{"compound": "In2GaP2As", "space_group": "Imm2, #44", "method": "PBE", "lattice parameter a [Å]": 4.164, "b-axis length [Å]": 12.44, "cell length c [Å]": 5.895, "ρ_calc [g cm⁻³]": 4.743, "average nearest-neighbor distance [Å]": 2.471, "In–neighbour distance averaged over the 4 closest atoms [Å]": 2.599}
{"compound": "lead selenide", "system": "free-standing 2D crystal, bilayer, 180° twist, Pb above a hollow site", "method": "rev-vdW-DF2", "lattice parameter a [Å]": 4.073, "average nearest-neighbor distance [Å]": 2.821, "thickness between the outermost atoms [Å]": 5.965, "spacing d between monolayer centers in the bilayer [Å]": 4.407}
{"compound": "cadmium fluoride", "system": "free-standing 2D crystal, bilayer, 0° twist, F over deeper-lying F", "method": "PBE+D3(BJ)", "lattice parameter a [Å]": 3.544, "average nearest-neighbor distance [Å]": 2.280, "thickness between the outermost atoms [Å]": 6.312, "spacing d between monolayer centers in the bilayer [Å]": 4.297}
{"compound": "HfTiN2", "space_group": "C2/m, #12", "method": "PBE", "lattice parameter a [Å]": 10.32, "b-axis length [Å]": 3.120, "cell length c [Å]": 5.427, "ρ_calc [g cm⁻³]": 9.815, "average nearest-neighbor distance [Å]": 2.159, "β (conventional cell) [°]": 99.95}